Calculated properties

crystal  symmetry  system  theory  result
LaCu3S3  Pnma  (010) slab  r2SCAN+rVV10  surface energy 0.83 J/m2
spinel ZnGa2O4  Fd-3m  -  HSE06 hybrid DFT  volume 10.3 Å³/atom